Computed values

formula & space group & case & theory & net magnetization [Bohr magnetons per atom] \\
\hline
HfTiV2O8 & Pm & +2.4% biaxial strain in the (010) plane & GGA-PBE & 0.17 \\